First-principles data

compound  case  method  remark  isotropic hf interaction constant a of ⁶⁹Ga [MHz]  b(⁶⁹Ga) (axial hf term, A∥ = a + 2b) [MHz]
wurtzite gallium nitride  point defect V_{Ga}, charge 0, spin 3/2, about C3v symmetry, nucleus: Ga with 4 N at 1.95 to 1.96 Å, 3.56 Å from the atom with the most spin, mean of 3 alike  HSE06 hybrid DFT  the isotropic part lacks core polarization  -2.38  0.17
monoclinic gallium oxide  N_{O}-F_{O}, charge +1, spin 1/2, on the O site with 3 Ga at a mean 1.91 Å and the O site with 3 Ga at a mean 1.87 Å, about C1 symmetry, nucleus: Ga with 3 O at 1.83 to 1.86 Å and 1 N at 1.90 Å, 1.9 Å from the atom with the most spin  HSE06 hybrid DFT  the isotropic part lacks core polarization  -118  2.74